DFT results

When Al on La's site next to interstitial H in hexagonal La2O3 (space group P-3m1) (charge -1, Cs symmetry, local vibrational mode: the 5th highest of 7) is calculated with DFT (r2SCAN) (remark: its lab check passed, but had no case like this), the harmonic vibrational frequency is 688 cm^-1.
We ran TASK on r²SCAN geometries on the F-43m AlSb host with germanium incorporated at 1.56% of the antimony lattice positions (2.7×10²⁰ cm⁻³) (periodic impurity array (q = 0), undoped r2SCAN+rVV10 latt. params., w/o SOC) (remark: not checked against measurements) and found that its penetration of the Fermi level into the valence band is 0.113 eV and its E_CBM − E_F is 2.168 eV.
We ran optB88-vdW//rev-vdW-DF2 on an Al(CH3)2 adsorbate on Al-terminated Al3Ti(110) bearing 15.0 F atoms nm⁻² (slab cell with a surface area of 1.4 nm²) (remark: the same calculation in rev-vdW-DF2 missed its lab check on clean surfaces; the surface itself rearranges; the layer has a lower arrangement that the search missed; may include a further rebuilding of the surface) and found that its formation energy (reference species: Al(s), CH4(g), H2(g)) is -0.31 eV.
When an antimony-on-silicon substitution in trimolybdenum silicide (Mo3Si) (space group Pm-3n) (chemical potentials bounded by the elemental phases or spontaneous vacancy formation, competing compounds not considered) is calculated with RPBE on r²SCAN geometries (remark: not checked against measurements), the Sb impurity formation energy in the Mo-rich limit, referenced to bulk Sb is 0.73 eV and the Sb impurity formation energy in the Si-rich limit, referenced to bulk Sb is 1.96 eV.
We ran LAK on r²SCAN geometries on an O atom (bonded to 2 In and 1 Ga at 1.82 to 2.19 Å) in amorphous InGaZnO_x (In/Ga/Zn molar ratio 3/2/1) (non-defective cell, melt-quench realization 8) (remark: such values missed their lab check; a learned potential made the glass) and found that its ¹⁷O QCC (C_Q) is 5.39 MHz.
When an O atom (bonded to 2 In and 2 Zn; 3.54 Å from the defect) at an O vacancy holding one H (charge -1; as H on metal; the missing O was bonded to 2 In and 2 Zn; nearest metals Zn at 1.7 Å, In at 1.9 Å, Zn at 2.2 Å, In at 2.4 Å and Zn at 3.3 Å) in amorphous InGaZnO_x (In/Ga/Zn molar ratio 3/1/1) is calculated with HSE06 on r²SCAN geometries (remark: such values missed their lab check; a learned potential made the glass; it may ionize in a larger cell; metals trap two of the electrons, and in HSE06 such forms are almost never as stable as charge +1; the sign means little, as η is near 1), the ¹⁷O QCC (C_Q) is -3.06 MHz.
We ran r²SCAN on HSE06 geometries on Ge on Al's site next to Ge on Al's site in alpha-Al2O3 (space group R-3c) (charge +1, spin 1/2, about C3 symmetry, nucleus: O with 2 Al at 1.85 to 1.88 Å and 1 Ge at 1.93 Å, 2.25 Å from the atom with the most spin, mean of 3 alike) (remark: this charge is never the stable one; the sign means little, as η is near 1) and found that its ¹⁷O nuclear quadrupole coupling e²Qq/h is 3.10 MHz.
When polar orthorhombic (Pca21) HfO2 with Lu on 6.25% of the cation sites and compensating vacancies on 1.56% of the O sites (film orientation (001), -2% biaxial strain, Hf30Lu2O63 simulation cell, one quasi-random structure) is calculated with r²SCAN+rVV10, the ρ is 10.723 g/cm3 and the effective frequency of the polar phonons is 325 cm^-1.
We ran PBEsol on HSE06 geometries on a lithium-on-gallium substitution in beta-gallium(III) oxide (space group C2/m) (spin-1 defect with charge 0, at the gallium site surrounded by 4 oxygen atoms at an average of 1.84 Å, symmetry close to C1) and found that its total net spin on gallium atoms is -0.03 electrons, its total net spin on lithium atoms is -0.01 electrons and its total net spin on oxygen atoms is 2.04 electrons.
When the removal of one surface atom as AsH3(g) on initially clean GaAs(110) after adsorption of 13.3 H atoms per nm² (1.35 nm² slab cell) is calculated with RPBE//r²SCAN+rVV10 (remark: not checked against measurements; a rebuilt layer, which a real surface needn't reach; an upper bound), the E_removal (easiest site found, any ligands from the surface) is -0.06 eV.
We ran DFT (r2SCAN) on a defect pair of a phosphorus-on-nitrogen substitution and a gallium self-interstitial in alpha-gallium nitride (N↑ − N↓ equivalent to 0 μB at q = +3 and 1 μB at q = +2, higher-lying local minimum at q = +3) (remark: one charge is never the lowest (negative U); from an extrapolated curve; such barriers missed their lab check, and real ones can be far lower) and found that its classical thermal barrier for electron capture from the 1D configuration-coordinate model, starting charge state +3 is 0.16 eV.
When a defect pair of a gallium-on-silicon substitution and a sulfur-on-oxygen substitution in α-quartz silica (space group P3_221) (most favourable atomic arrangement for each defect charge) is calculated with DFT (r2SCAN) (remark: depends on the cell's size; not checked against measurements), the lowest principal value of the elastic dipole tensor for q = +1, E_F = E_VBM (positive = expansive) is -14.9 eV, the second-largest principal value of the elastic dipole tensor P_ij at q = +1 with the Fermi level at the valence band edge (positive sign for expansion) is 1.4 eV and the maximum eigenvalue of the elastic dipole tensor P_ij for q = +1 and E_F = E_VBM (positive = expansive) is 10.1 eV.
We ran DFT (r2SCAN) on a near-interface V_As at the cation-terminated In0.5Ga0.5As(001)/Al2O3 interface (2.0 Å into the In0.5Ga0.5As from interface 1, the upper cation-terminated (001) face of In0.5Ga0.5As against Al2O3, site bonded to 2 Ga + 2 In) (remark: one site in one model; one charge is only metastable; the same calculation in HSE06 missed its lab check) and found that its (+3/+2) charge transition level above the VBM of In0.5Ga0.5As is -0.05 eV.
We ran ωB97M-V//ωB97X-D3(BJ) on the gas-phase dissociative ionization e⁻ + VCl3(SMe) → VCl3 + SMe⁺ (rearranged) + 2 e⁻ (remark: not checked against measurements; unsure, as CCSD(T) disagrees) and found that its thermochemical onset at 0 K is 9.87 eV.
When the reaction Sn-O + CH3OH → Sn-OCH3 + H-O of one molecule with one Sn-O bond in amorphous SnO2 (lowest found in a search over such bonds) is calculated with PBE0-D3(BJ) on r²SCAN+rVV10 geometries (remark: the same calculation in r2SCAN+rVV10 missed its lab check on reaction energies; a learned potential made the glass; the search is unsure in glasses with a metal), the reaction energy ΔE referenced to the isolated molecule and the bare glass, negative if favorable is 0.20 eV.
We ran r²SCAN+rVV10 on one S atom on free-standing monolayer h-BN, four-atom hole around one B (that B and its three neighbours removed) (remark: r2SCAN+rVV10 missed the one such barrier measured; bonds of the sheet break open) and found that its relative energy ΔE at the permeation TS (vs. free atom) is -5.08 eV and its penetration TS energy referenced to an adatom on the defect-free sheet is -4.33 eV.